amorphous SiO2 with 4.1×10¹⁴ OH/cm², reaction O-H* + Hf(NMe2)4 → O-Hf(NMe2)3* + HNMe2 (Hf(NMe2)4 = tetrakis(dimethylamido)hafnium) at a full inhibitor layer of butyltrihydroxysilane (bound by Si(nBu)(OH)3 + H* → SiC4H11O2* + H2O; 2.8 per nm²), 1.45 nm² cell, gas at 10 Pa; transition-state theory on ωB97M-V//r2SCAN+rVV10 (remark: not checked against measurements; an unconfirmed saddle; one patch of a glass that a learned potential made; the separated products may be too high; the slab has a lower form; with estimated vibrations); log10 of the net rate per site in s⁻¹, ignoring competing reactions (150 °C): -0.6; log10 of the net rate per site in s⁻¹, ignoring competing reactions (250 °C): -1.5; log10 of the net rate per site in s⁻¹, ignoring competing reactions (350 °C): -2.1
amorphous Si3N4 with 4.3 NH2 and 4.3 NH per 100 Å² of surface, reaction [C3H6Cl2Si]H* + RuO4 → [C3H6Cl2Si]ORuO2(OH)* at a full inhibitor layer of trichloro(propyl)silane (bound by Si(nPr)Cl3 + H* → SiC3H7Cl2* + HCl; 2.6 per nm²), 1.16 nm² cell, gas at 10 Pa; transition-state theory on r2SCAN+rVV10 (remark: not checked against measurements; its edge-sharing tetrahedra may be unusually reactive; one patch of a glass that a learned potential made; the slab has a lower form; with estimated vibrations); log10 of the net rate per site in s⁻¹, ignoring competing reactions (150 °C): -7.2; log10 of the net rate per site in s⁻¹, ignoring competing reactions (250 °C): -5.7; log10 of the net rate per site in s⁻¹, ignoring competing reactions (350 °C): -5.0
amorphous Al2O3 with 7.2 OH per nm², reaction [C2H5O]* + Mo(NtBu)2(NMe2)2 → NMe2* + [C2H5O]Mo(NtBu)2(NMe2) (Mo(NtBu)2(NMe2)2 = bis(tert-butylimido)bis(dimethylamido)molybdenum) at a full inhibitor layer of ethanol (bound by EtOH + OH* → C2H5O* + H2O; 5.4 per nm²), less one molecule per cell,, 1.11 nm² cell, gas at 10 Pa; transition-state theory on HSE06-D3(BJ)//r2SCAN+rVV10 (remark: not checked against measurements; crowded by its periodic images; from a constrained structure, not a true saddle; in the adsorbed product the ligand only bridges to the surface; one patch of a glass that a learned potential made; the constraint may raise the top; the slab has a lower form; with estimated vibrations); log10 of the net rate per site in s⁻¹, ignoring competing reactions (150 °C): -19.4; log10 of the net rate per site in s⁻¹, ignoring competing reactions (250 °C): -17.2; log10 of the net rate per site in s⁻¹, ignoring competing reactions (350 °C): -15.6